| compound | method | split-off energy of the valence edge in r2SCAN [eV] | spin splitting at the valence edge in r2SCAN [meV] | spin splitting at the conduction edge in r2SCAN [meV] | valley splitting of the valence edge in r2SCAN [meV] |
|---|---|---|---|---|---|
| half-Heusler RhScTe | r2SCAN with spin-orbit coupling | 0.243 | 0.000 | 0.000 | 0.000 |